Relaxed structures from a DFT study of these cases:
- bulk polar (Pca21) ZrO2; stress-free
- bulk bcc Mo; stress-free
- a shorted capacitor of polar (Pca21) ZrO2 (001) between Mo(110) electrodes; 8 cation planes thick, bcc Mo strained to fit the film, abrupt single-domain model

They can include metastable forms, forms that only their symmetry keeps from distorting, and reference structures, such as a clean host or a free molecule. Many lattices were held, and may come from another functional. Learned potentials proposed many of the starting structures, and made any amorphous part.

A periodic stack of film and electrode (55 Mo, 90 O and 48 Zr atoms), relaxed in r2SCAN+rVV10 with its third lattice vector free:
193
Lattice="5.2694 0 0 0 15.1772 0 -0.1081 3.2301 31.4218" pbc="T T T"
Zr 5.118 5.053 0.005
O 0.838 1.574 0.578
O 3.413 6.061 0.656
O 3.4 11.112 0.68
O 3.532 1.036 0.844
O 0.858 6.604 0.847
O 0.775 11.675 0.752
O 1.438 3.965 1.044
O 4.004 8.644 1.136
O 1.374 9.109 1.149
O 4.059 3.659 1.18
O 4.002 13.7 1.16
O 1.376 14.172 1.166
Zr 0.123 2.528 2.349
Zr 2.703 5.03 2.399
Zr 2.748 10.094 2.409
Zr 0.123 12.742 2.43
Zr 0.115 7.714 2.456
Zr 2.772 15.071 2.461
O 1.875 1.575 3.191
O 4.468 6.05 3.202
O 4.511 11.088 3.231
O 4.513 0.971 3.288
O 1.84 6.636 3.301
O 1.881 11.724 3.252
O 1.091 3.941 3.628
O 3.723 3.685 3.693
O 3.776 8.723 3.711
O 1.155 9.049 3.72
O 3.808 13.749 3.737
O 1.168 14.096 3.731
Zr 2.437 2.621 4.941
Zr 5.064 4.996 4.93
Zr 2.436 7.696 4.997
Zr 5.067 10.062 4.987
Zr 2.436 12.743 5.005
Zr 5.08 15.104 5.013
O 3.316 0.965 5.773
O 0.695 1.596 5.772
O 3.333 6.034 5.773
O 0.68 6.657 5.778
O 3.322 11.081 5.787
O 0.682 11.724 5.781
O 4.036 3.643 6.238
O 1.401 3.989 6.217
O 4.028 8.703 6.274
O 1.389 9.05 6.276
O 4.022 13.754 6.284
O 1.39 14.101 6.282
Zr 0.11 2.634 7.505
Zr 2.745 5 7.503
Zr 0.114 7.679 7.528
Zr 2.749 10.051 7.541
Zr 0.109 12.742 7.545
Zr 2.745 15.124 7.534
O 4.501 0.97 8.313
O 1.858 1.604 8.322
O 4.493 6.024 8.318
O 1.866 6.659 8.321
O 4.497 11.081 8.338
O 1.868 11.72 8.322
O 3.785 3.643 8.796
O 1.151 3.989 8.792
O 3.792 8.698 8.828
O 1.157 9.04 8.826
O 3.789 13.765 8.818
O 1.155 14.101 8.819
Zr 2.433 2.637 10.063
Zr 5.068 5.003 10.064
Zr 2.435 7.684 10.084
Zr 5.074 10.045 10.09
Zr 2.445 12.74 10.078
Zr 5.074 15.122 10.071
O 0.688 1.598 10.879
O 3.318 6.02 10.863
O 0.683 6.657 10.88
O 3.332 11.088 10.898
O 0.69 11.715 10.867
O 3.318 16.155 10.867
O 4.027 3.648 11.35
O 1.391 3.983 11.353
O 4.038 8.693 11.38
O 1.403 9.044 11.38
O 4.037 13.769 11.354
O 1.401 14.095 11.352
Zr 0.104 2.643 12.616
Zr 2.743 5.001 12.621
Zr 2.782 10.037 12.647
Zr 0.118 12.74 12.614
Zr 2.746 15.116 12.612
Zr 0.146 7.687 12.651
O 1.888 6.676 13.427
O 1.86 11.704 13.445
O 4.47 16.16 13.437
O 1.818 1.574 13.468
O 4.487 6.031 13.454
O 4.505 11.089 13.47
O 3.792 3.61 13.902
O 1.164 4.013 13.902
O 3.867 8.672 13.931
O 1.227 9.071 13.937
O 3.819 13.738 13.881
O 1.182 14.119 13.884
Zr 2.313 2.656 15.197
Zr 4.954 4.958 15.207
Zr 2.43 7.718 15.228
Zr 5.066 10.023 15.226
Zr 2.392 12.772 15.171
Zr 5.012 15.1 15.167
O 1.052 6.326 16.041
O 3.624 16.458 16.141
O 3.688 6.349 16.22
O 1.099 11.38 16.194
O 3.73 11.444 16.15
O 0.989 16.451 16.22
O 0.992 3.763 16.414
O 3.613 3.835 16.4
O 3.787 8.903 16.442
O 1.086 13.903 16.367
O 3.727 13.973 16.377
O 1.149 8.854 16.46
Zr 4.884 2.488 17.5
Zr 2.253 5.147 17.54
Zr 5.131 7.472 17.535
Zr 2.484 10.252 17.512
Zr 5.036 12.641 17.532
Zr 2.369 15.217 17.514
Mo 0.03 5.483 19.817
Mo 2.267 6.966 19.855
Mo 4.24 11.038 19.925
Mo 1.387 12.397 19.897
Mo 3.745 13.79 19.925
Mo 0.857 15.183 19.904
Mo 0.595 2.708 19.986
Mo 3.005 4.069 19.973
Mo 4.581 8.328 20.044
Mo 3.359 16.527 19.95
Mo 1.76 9.682 20.057
Mo 4.3 3.464 22.086
Mo 1.417 4.856 22.068
Mo 3.792 6.194 22.07
Mo 0.888 7.546 22.113
Mo 3.285 8.962 22.126
Mo 0.408 10.363 22.121
Mo 2.815 11.741 22.113
Mo -0.049 13.093 22.067
Mo 2.363 14.461 22.073
Mo 4.777 15.846 22.079
Mo 1.899 17.225 22.087
Mo 0.457 2.765 24.238
Mo 0.924 15.147 24.239
Mo 3.328 16.551 24.238
Mo 2.824 4.134 24.253
Mo -0.046 5.498 24.27
Mo 2.366 6.885 24.256
Mo 4.76 8.266 24.266
Mo 1.851 9.653 24.293
Mo 4.249 11.042 24.285
Mo 1.389 12.418 24.256
Mo 3.799 13.79 24.259
Mo 4.258 3.447 26.449
Mo 0.894 7.539 26.427
Mo 2.344 14.467 26.402
Mo 4.778 15.863 26.397
Mo 1.884 17.223 26.397
Mo 1.397 4.838 26.457
Mo 3.791 6.155 26.47
Mo 3.29 8.93 26.463
Mo 0.45 10.381 26.484
Mo 2.83 11.736 26.47
Mo -0.059 13.091 26.492
Mo 3.297 16.445 28.441
Mo 0.547 17.95 28.429
Mo 4.801 8.263 28.521
Mo 1.984 9.606 28.475
Mo 3.739 13.886 28.527
Mo 2.286 6.772 28.618
Mo 2.879 4.03 28.69
Mo 5.042 5.362 28.715
Mo 4.241 10.912 28.701
Mo 1.389 12.595 28.66
Mo 0.845 15.144 28.651
O 1.223 8.234 29.87
O 4.011 6.939 30.007
O 3.253 12.456 30.026
O 0.499 11.58 30.238
O 0.573 16.712 30.152
O 3.15 17.633 30.197
Zr 2.326 10.938 31.318
Zr 4.964 13.298 31.325
Zr 2.299 16.003 31.321
Zr 4.943 18.308 31.255
Zr 2.492 5.78 31.367

A periodic stack of film and electrode (55 Mo, 90 O and 48 Zr atoms), relaxed in r2SCAN+rVV10 with its third lattice vector free:
193
Lattice="5.2694 0 0 0 15.1772 0 0.3779 5.8361 31.4061" pbc="T T T"
Zr 2.479 7.554 0.006
Zr 5.076 10.044 0.001
Zr 2.452 12.667 0.005
Zr 5.129 15.132 0.007
O 3.337 10.969 0.643
O 3.414 5.92 0.695
O 0.754 6.609 0.667
O 0.725 11.714 0.672
O 3.475 0.935 0.797
O 0.849 1.526 0.781
O 4.053 3.523 1.113
O 1.414 3.966 1.112
O 4.006 8.57 1.109
O 1.367 9.036 1.098
O 4.025 13.647 1.093
O 1.395 14.1 1.137
Zr 0.127 7.615 2.442
Zr 2.75 9.982 2.447
Zr 0.141 2.555 2.476
Zr 2.781 4.925 2.456
Zr 0.127 12.696 2.461
Zr 2.773 15.068 2.476
O 4.531 10.985 3.144
O 4.543 0.886 3.244
O 1.902 1.552 3.247
O 4.545 5.927 3.18
O 1.909 6.624 3.155
O 1.899 11.685 3.159
O 3.821 3.556 3.708
O 1.187 3.934 3.708
O 3.817 8.614 3.686
O 1.18 8.991 3.682
O 3.818 13.679 3.698
O 1.182 14.053 3.714
Zr 2.449 2.569 5.026
Zr 5.076 4.925 5.007
Zr 2.441 7.618 4.99
Zr 5.071 9.984 4.983
Zr 2.438 12.683 4.997
Zr 5.085 15.049 5.025
O 3.297 5.911 5.69
O 0.664 6.637 5.68
O 3.296 10.97 5.672
O 0.66 11.695 5.679
O 3.317 16.047 5.744
O 0.687 1.562 5.756
O 4.012 8.606 6.238
O 1.376 9.002 6.235
O 4.02 3.55 6.27
O 1.381 3.944 6.272
O 4.015 13.665 6.258
O 1.386 14.055 6.264
Zr 0.13 7.625 7.53
Zr 2.763 9.978 7.525
Zr 0.132 12.678 7.538
Zr 0.137 2.573 7.565
Zr 2.772 4.929 7.553
Zr 2.764 15.044 7.553
O 4.558 5.9 8.209
O 1.918 6.65 8.2
O 4.546 10.963 8.198
O 1.918 11.703 8.205
O 1.898 1.56 8.296
O 4.535 16.046 8.271
O 3.832 3.546 8.819
O 1.2 3.942 8.825
O 3.828 8.603 8.784
O 1.194 9.008 8.781
O 3.828 13.672 8.807
O 1.192 14.058 8.804
Zr 2.446 2.583 10.113
Zr 5.065 4.932 10.094
Zr 2.425 7.629 10.071
Zr 5.062 9.981 10.063
Zr 2.432 12.679 10.074
Zr 5.086 15.045 10.081
O 3.26 5.884 10.711
O 0.627 6.674 10.702
O 3.271 10.955 10.712
O 0.627 11.728 10.71
O 3.336 16.06 10.838
O 0.686 16.732 10.849
O 3.986 8.603 11.323
O 1.349 9.024 11.32
O 4.017 13.686 11.349
O 4.011 3.544 11.368
O 1.372 3.951 11.369
O 1.381 14.069 11.352
Zr 2.778 4.962 12.629
Zr 5.4 7.643 12.602
Zr 2.763 9.975 12.597
Zr 5.403 12.672 12.604
Zr 2.773 15.038 12.617
Zr 0.157 2.589 12.65
O 4.614 5.852 13.169
O 1.958 6.726 13.156
O 4.566 10.936 13.189
O 1.946 11.757 13.185
O 1.927 16.753 13.351
O 4.485 16.112 13.536
O 3.892 3.552 13.905
O 1.251 3.946 13.912
O 3.84 8.588 13.863
O 1.206 9.051 13.864
O 3.846 13.675 13.888
O 1.216 14.091 13.907
Zr 5.046 4.983 15.134
Zr 2.374 7.686 15.13
Zr 5.015 9.995 15.129
Zr 2.388 12.618 15.127
Zr 5.08 14.955 15.181
Zr 2.528 17.763 15.157
O 3.169 5.853 15.529
O 0.566 6.746 15.556
O 3.172 10.873 15.628
O 0.544 11.771 15.648
O 1.022 16.522 15.884
O 1.328 3.832 16.385
O 3.891 8.568 16.428
O 1.2 9.096 16.439
O 3.877 13.687 16.406
O 3.786 16.31 16.402
O 3.956 3.641 16.499
O 1.315 13.974 16.533
Zr 5.359 17.595 17.444
Zr 2.665 5.075 17.549
Zr 5.348 7.665 17.633
Zr 2.74 9.824 17.704
Zr 5.29 12.72 17.711
Zr 2.715 14.966 17.707
O 4.597 5.803 17.863
O 2.016 6.957 17.856
O 4.127 11.163 18.097
O 1.457 11.346 18.462
O 1.724 16.614 18.476
O 0.986 4.116 18.877
Mo 4.815 5.636 19.942
Mo 2.127 7.278 19.985
Mo 0.709 15.344 20.091
Mo 4.382 8.509 20.208
Mo 1.466 9.91 20.181
Mo 4.051 11.291 20.197
Mo 1.351 12.677 20.174
Mo 3.714 14.017 20.18
Mo 3.057 16.825 20.191
Mo 2.516 4.396 20.308
Mo 5.338 18.096 20.356
Mo 1.141 5.087 22.32
Mo 3.538 6.441 22.284
Mo 0.667 7.772 22.258
Mo 3.037 9.193 22.298
Mo 5.462 10.586 22.3
Mo 2.599 11.959 22.313
Mo 5.019 13.328 22.324
Mo 2.131 14.729 22.317
Mo 4.54 16.047 22.338
Mo 1.658 17.44 22.346
Mo 4.035 18.856 22.349
Mo 4.963 5.751 24.49
Mo 2.106 7.133 24.457
Mo 4.502 8.509 24.467
Mo 1.62 9.871 24.477
Mo 4.025 11.253 24.497
Mo 1.164 12.632 24.486
Mo 3.559 14.005 24.504
Mo 0.69 15.389 24.501
Mo 3.079 16.776 24.517
Mo 5.466 18.152 24.511
Mo 2.571 19.541 24.523
Mo 3.533 6.447 26.638
Mo 1.155 5.05 26.65
Mo 0.654 7.826 26.659
Mo 3.064 9.189 26.663
Mo 5.46 10.562 26.673
Mo 2.6 11.92 26.678
Mo 5.011 13.295 26.663
Mo 2.129 14.688 26.659
Mo 4.506 16.102 26.69
Mo 1.634 17.471 26.721
Mo 4.042 18.83 26.696
Mo 4.89 5.793 28.733
Mo 2.05 7.147 28.76
Mo 4.515 8.514 28.825
Mo 1.606 9.871 28.816
Mo 3.965 11.258 28.828
Mo 1.114 12.615 28.796
Mo 3.6 13.988 28.771
Mo 0.743 15.357 28.752
Mo 3.143 16.715 28.812
Mo 2.519 19.583 28.791
Mo 5.496 18.173 28.852
Zr 2.877 8.355 31.389
Zr 5.514 10.77 31.373
